[r²SCAN+rVV10] hydrogenated amorphous silicon carbide (SiC:H) with 42% H (modelled as Si40C44H60), reaction Si-CH3 + H2O → Si-OH + CH4 of one molecule with one Si-CH3 bond, at one 1.89 Å bond picked as typical, with the attacked Si bonded to 4 C, and the leaving C to 3 H and 1 Si at angles of 104°, 109° and 122° to the bond, at the transition state (remark: the glass is a bond-switching model): partial-Hessian imaginary frequency (remaining host atoms fixed) = 899 cm^-1, Si–C distance (attacked atom to leaving atom) = 2.34 Å, distance of the molecule's oxygen atom from the attacked silicon atom = 1.98 Å, O–H distance (O from the molecule, H the transferred atom) = 1.12 Å, distance d(C–H) between the leaving and transferred atoms = 1.42 Å
[DFT-LDA] Zn and W co-doped wurtzite AlN (12.5% and 4.17% of cation sites, respectively), cell and ions relaxed to zero stress, single Al₄₀Zn₆W₂N₄₈ SQS cell (remark: the same calculation in r2SCAN+rVV10 missed its lab check): high-frequency relative permittivity ε∞ perpendicular to c = 5.13, optical dielectric constant along the c-axis = 5.62
[harmonic transition-state theory on optB88-vdW//rev-vdW-DF2] SiH₃N(CH₃)₂* → N(CH₃)₂* + SiH₃* step on ruthenium/silicon-terminated CsCl-type RuSi(110) (remark: the same calculation in rev-vdW-DF2 missed its lab check on barriers; the saddle has no imaginary mode on a rigid slab; it probably has a faster way to split): log10(k1/s⁻¹), forward step, T = 200 °C = 2.9, log10(k1/s⁻¹), forward step, T = 300 °C = 4.8, log10(k1/s⁻¹), forward step, T = 400 °C = 6.0, 300 °C reverse rate constant per site at unit coverages, log10(k/s⁻¹) = 8.8, log₁₀ of the surface reaction probability per collision from the gas phase at 300 °C = 0.0
[B3LYP-D4/C-PCM] SiF₃-OSiH₃ (SiO₂ cluster model) + HF + H₃O⁺ at TS1 of aqueous Si-O bond cleavage, 3 further explicit waters, etchant at 1 mol/L, its parts already together, associative path; at this point: Si-F forms and H transfer: r(Si–O_leaving) = 1.596 Å, absolute value of the imaginary frequency = 153 cm^-1, d(Si–F) of the forming bond = 2.270 Å, angle between the forming bond and the leaving-group bond = 82 degrees
[r²SCAN] Al at the Σ3 (112)[1-10] symmetric tilt grain boundary in fcc Rh, substituting for Rh, 1.41 solute atoms per nm²: minimum Al-Rh distance = 2.57 Å, Al solute Bader net charge = 2.12 e, Δδn (normal expansion, relative to clean GB) = -0.01 Å
[ωB97M-V//ωB97X-D3(BJ)] gas-phase abstraction pathway from Al(CH₃)₃ + Cl to Al(CH₂)(CH₃)₂ + HCl: enthalpy of reaction at 298 K = -20.6 kJ mol⁻¹, ΔrG(100 °C, 1 bar) = -32.2 kJ mol⁻¹, ΔrG(200 °C, 1 bar) = -35.9 kJ mol⁻¹, ΔrG(300 °C, 1 bar) = -39.7 kJ mol⁻¹, ΔrG(400 °C, 1 bar) = -43.5 kJ mol⁻¹
[rev-vdW-DF2] atomic carbon adsorbed on ruthenium (0001): net Bader charge of the adsorbate = -0.63 e, adsorption-induced work function shift Δφ for a surface area of 1.02 nm² per adsorbate = 0.09 eV, highest harmonic vibrational frequency of the adsorbate = 565 cm^-1
[HSE06 on r²SCAN geometries] amorphous phase of In-Ga-Zn-O with 1:1:2 cation stoichiometry, O atom (bonded to 2 In and 1 Zn; 3.17 Å from the defect) at an O vacancy (charge 0; the missing O was bonded to 1 Ga and 2 Zn; nearest metals Ga at 1.5 Å, Zn at 1.6 Å, Zn at 1.7 Å, Zn at 3.2 Å and Ga at 3.3 Å) (remark: such values missed their lab check; a learned potential made the glass): ¹⁷O quadrupole coupling C_Q (eQV_zz/h) = 3.12 MHz
[transition-state theory on optB88-vdW//r²SCAN+rVV10] H/Si(110) (1 H on each first-layer Si), reaction Si2H6 → SiH2(SiH3)* + H* (opening one of the surface's Si-Si bonds), 1.25 nm² periodic slab, gas held at 10 Pa (remark: r2SCAN+rVV10 missed its lab check on sticking probabilities; with estimated vibrations): common logarithm of the forward reaction rate coefficient (per second, from the adsorbed state) at 250 °C = -12.3
[PBEsol + non-self-consistent spin-orbit coupling on rescaled r²SCAN geometries] Mo [Im3̄m], freestanding 1.82 nm (111) film, 20 monolayers, 300 K, transport along [101̄] (remark: not checked against measurements): ballistic electrical conductance per unit transverse length = 9.27 G₀/nm, conductance per unit cross-section in the ballistic limit = 0.398 ×10¹⁵ S/m², ballistic G/A as a fraction of the bulk value = 0.325, conductivity normalised by its bulk value at the same constant τ = 0.132
[HSE06 ΔSCF on r²SCAN+rVV10 geometries] pristine (1̄11) facet of m-HfO₂, surface Hf atom (bonded to 6 O, and to N of the adsorbate; 1.4 Å below the adsorbate-free surface's top heavy atom; one of 2 alike) beside intact adsorbed N2H4, θ = 0.76 nm⁻² (remark: its lab check passed, but had no case like this; less sure for a transition metal in a compound): binding energy offset of the hafnium 4f7/2 photoemission peak from the substrate's own peak = 0.11 eV
[LAK on r²SCAN geometries] a-InGaZnO₄ (low density, 5.24 g/cc), Zn atom (bonded to 4 O; 2.47 Å from the defect) at interstitial H (charge +1; as a hydroxyl; nearest metals Ga at 2.3 Å, Zn at 2.5 Å, In at 2.6 Å, Ga at 2.8 Å and Zn at 3.4 Å) (remark: such values missed their lab check; a learned potential made the glass; includes a lasting rearrangement of the glass): C_Q (e²qQ/h) of ⁶⁷Zn = -13.7 MHz
[r²SCAN+rVV10] Br-covered W(110) (3.5 Br atoms per nm² on the terrace), etch step *WBr3 + *Br → WBr4(g) (the W is an adatom, and takes Br from the terrace), 1.13 nm² slab cell (remark: not checked against measurements; the initial surface has a lower form; the products lie above the transition state; the saddle covers only part of the step; the saddle may be that of another motion): barrier height = 0.13 eV
[rev-vdW-DF2] Al(CH3)3F adsorbed on Al-terminated RuAl(100) precovered with 16.7 F per nm², 1.07 nm² cell (remark: this method missed its lab check on clean surfaces; the surface itself rearranges; an adsorbed state may be short-lived; the search may have missed a lower arrangement of the layer): formation energy relative to Al(s), CH₄(g), HF(g) and H₂(g) = 0.89 eV
[harmonic transition-state theory on r²SCAN+rVV10//rev-vdW-DF2] the reaction MoCl5* → MoCl4* + Cl* on Si-terminated Mo5Si3(110) (remark: the same calculation in rev-vdW-DF2 missed its lab check on barriers; it probably has a faster way to split): log10(k1/s⁻¹), forward step, T = 200 °C = 11.5, log10(k1/s⁻¹), forward step, T = 300 °C = 11.8, log10(k1/s⁻¹), forward step, T = 400 °C = 12.0, log₁₀ of the surface reaction probability per collision from the gas phase at 300 °C = 0.0
[r²SCAN+rVV10] C [P6₃/mmc], cleavage along the (101̄0) plane, graphite-like structure, atoms of one plane shared between the two cleavage faces (remark: r2SCAN probably overstates the clean faces' magnetism; this cut was chosen for its relaxed work, and a flat one may break fewer bonds): maximum atomic moment m_max at a rigid cleavage opening of 3.6 Å = 0.78 μB, maximum local magnetic moment at large rigid separation = 0.78 μB
[B3LYP-D4/C-PCM with 12 explicit outer waters] water-solvated [Ru(C₂O₄)(H₂O)₄] complex, octahedral, singlet, ligand bound by 2 carboxyl O; ligand, in any protonation state: oxalate: average bond distance between Ru and the carboxyl O of the ligand = 2.087 Å, mean Ru–O(water) bond distance = 2.155 Å, hydrogen-bond number NHB (donor: solute, acceptor: outer waters) = 8, nHB accepted from outer-shell waters = 5
[transition-state theory on rev-vdW-DF2//r²SCAN+rVV10 (no better than guessing on published processes)] Cu(111) (clean) vs. a-TiO₂ (4.1 OH nm⁻²), initial uptake of HfCl4 after the inhibitor (dimethylamino)trimethylsilane (100 Pa; a layer with a one-molecule gap in each cell wherever it stays), precursor partial pressure 10 Pa (remark: this method missed its lab check on sticking probabilities; first steps on ideal surfaces, not a film's selectivity; one patch of a glass that a learned potential made; the limits are for a further step that takes 1 s or no time; this approach missed its lab check on selectivity): lower bound on the orders of magnitude by which uptake is faster on Cu(111) than on TiO₂ at 150 °C = -8.8, lower bound on the orders of magnitude by which uptake is faster on Cu(111) than on TiO₂ at 250 °C = -9.9, lower bound on the orders of magnitude by which uptake is faster on Cu(111) than on TiO₂ at 350 °C = -10.2, orders of magnitude by which uptake on Cu(111) is faster than on TiO₂ at 150 °C, upper limit = 0.0, orders of magnitude by which uptake on Cu(111) is faster than on TiO₂ at 250 °C, upper limit = 0.3, orders of magnitude by which uptake on Cu(111) is faster than on TiO₂ at 350 °C, upper limit = 0.8
[ωB97X-D3(BJ)] gaseous BH2Et⁺, doublet, cation of: ethylborane: max. Hirshfeld spin on one terminal H atom at the central B = 0.06, Hirshfeld spin population on the ethyl ligand = 0.70
[r²SCAN] GaAs, Cr substituting for Ga (CrGa), q = -1, 4 unpaired spins (remark: rough, as its electronic state depends on the k-points; sensitive to a small gap between the defect's levels): longitudinal force constant ΦL(Cr–As) for the 3 As atoms nearest to Cr = 6.1 eV/Å², Cr–As stretching force constant for the 4th nearest As atom = 5.7 eV/Å²
[harmonic transition-state theory on optB88-vdW//rev-vdW-DF2] reaction Mo((CH3)3CN)2N* → Mo((CH3)3CN)2* + N* on Mo/N-terminated β-Mo2N(001) (remark: the same calculation in rev-vdW-DF2 missed its lab check on barriers; the program warned about an electronic state): log10(k1/s⁻¹), forward step, T = 200 °C = 7.2, log10(k1/s⁻¹), forward step, T = 300 °C = 8.3, log10(k1/s⁻¹), forward step, T = 400 °C = 9.1, 300 °C reverse rate constant per site at unit coverages, log10(k/s⁻¹) = 1.9
[r²SCAN] β-Ga₂O₃ (C2/m) with substitutional Ta_Ga at a concentration of 1.6×10²¹ cm⁻³ (4.17% of Ga sites), ordered neutral dopants, site CN = 6 (O neighbors), undoped-host lattice (r2SCAN), w/o SOC (remark: the same calculation in HSE06 missed its lab check): a-axis optical effective mass of the pure host with the Fermi level rigidly shifted to give the same electron density = 0.501 m_0, electron optical effective mass along b from the rigid bands of the pristine host at equal carrier density = 0.479 m_0, rigid-band electron optical mass normal to the (001) plane of the dopant-free host at the same carrier concentration = 0.475 m_0
[LAK on r²SCAN geometries] amorphous phase of In-Ga-Zn-O with 2:3:1 cation stoichiometry, O vacancy (charge +1; the missing O was bonded to 1 In and 2 Ga; nearest metals Ga at 1.9 Å, In at 2.6 Å, Ga at 2.8 Å, In at 3.2 Å and Ga at 3.5 Å) (remark: not checked against measurements; a learned potential made the glass; it may ionize in a larger cell; this form is never the stable one in HSE06): standard deviation σ of the entire In, Ga and H hyperfine pattern in ESR = 91.0 mT, standard deviation of the full EPR spectrum due to In, Ga and H hyperfine splittings excluding the largest-contributing nucleus = 39.6 mT, spin PR (fraction of the ~170-atom supercell) = 0.051
[rev-vdW-DF2] P* on Al/Sc-terminated Al₃Sc(111), phosphorus coverage of 1.1 nm⁻², most stable position: Δr_max (host atoms) = 0.52 Å, host-lattice distortion energy E_dist = 0.83 eV
[HSE06-D3(BJ)//r²SCAN+rVV10] hydrogen-covered Si(001)-(2×1) surface, apart from the reaction site, with one carbon atom in the nearest equivalent top-layer site that has no bond to the reaction site, reaction Ge2H6(g) → GeH3* + GeH3* (dissociative adsorption) at the two atoms of one dimer (bare Si and bare Si), in-plane supercell area 2.36 nm² (remark: not checked against measurements; other bonds change too; the product isn't quite the equation's): product energy referenced to the separated reactants = -1.58 eV
[ωB97M-V/SMD//B3LYP-D4 with no outer waters] water-solvated [MoO₂F₂(H₂O)₂] complex, geometry: distorted octahedral, multiplicity: 1: Mo IAO atomic charge = 1.98 e, mean partial charge per fluorine ligand in the intrinsic atomic orbital basis = -0.55 e, average net charge per oxo ligand from IAO population analysis = -0.57 e, IAO group charge averaged over the water ligands = 0.13 e, IAO charge on the most positive H = 0.439 e
[r²SCAN+rVV10//rev-vdW-DF2] Ti(CH₃C(CH₂)CH₃)Br₃ on Al-terminated Al₃Ti(110) (remark: the same calculation in rev-vdW-DF2 missed its lab check; some starts fell apart, so it may be short-lived): formation energy relative to Ti(s), HBr(g), CH₄(g) and H₂(g) = -2.73 eV
[RPBE//r²SCAN+rVV10] α-cristobalite SiO₂(101) surface with 4.9 single silanols/nm², etch step (*O)3Si(CF3) + HCl(g) → (*O)2SiCl(CF3) + *OH (HCl breaking the Si-O back bond), A_cell = 1.63 nm² (remark: r2SCAN+rVV10 missed its lab check on barriers): reaction barrier measured from the adsorbed initial state = 1.80 eV, TS energy relative to isolated reactants = 1.73 eV, energy barrier for the reverse reaction = 1.05 eV
[transition-state theory on rev-vdW-DF2//r²SCAN+rVV10] bare (100) face of TiN, tricarbonyl(2,3-dimethylbutadiene)ruthenium adsorbed, 1.16 nm² periodic slab, gas held at 10 Pa (remark: not checked against measurements): log₁₀ of the equilibrium fractional surface coverage of the undissociated molecule at 250 °C, reactions excluded = -4.6
[r²SCAN] amorphous phase of In-Ga-Zn-O with 1:3:2 cation stoichiometry, 17 O atoms (those within 4 Å of the defect) at an O vacancy holding two H (charge 0; as two H on metals; the missing O was bonded to 1 In, 1 Ga and 2 Zn; nearest metals Zn at 1.7 Å, Ga at 1.9 Å, Zn at 2.3 Å, In at 2.4 Å and Zn at 3.5 Å) (remark: not checked against measurements; a learned potential made the glass): average initial-state O 1s BE shift vs. the same atoms in the defect-free cell = 0.03 eV
[r²SCAN ΔSCF on HSE06 geometries] Al2O3/SiO2 on Si(001), mean line of the regular O atoms inside the amorphous Al2O3 in a stack (remark: one small model of the interface; includes this model's interface dipole): XPS binding energy of O 1s from the silicon valence-band edge, calibrated to a single measured peak = 531.94 eV
[ωB97M-V/SMD//B3LYP-D4] second transition state in the aqueous cleavage of the Hf-O bond of Hf(OH)3-OSi(OH)3 (a cluster model of a silicate of Hf) by HF2⁻, 3 further explicit waters, etchant at 1 mol/L, a path on which the metal first binds the new group; at this point: Hf-F forms: Wiberg bond index of the Hf–O bond to the leaving group = 0.74, net atomic charge of the hafnium centre from intrinsic atomic orbitals = 1.83 e, q_IAO(leaving O) = -0.98 e, Wiberg index for the partially formed Hf-F bond = 0.07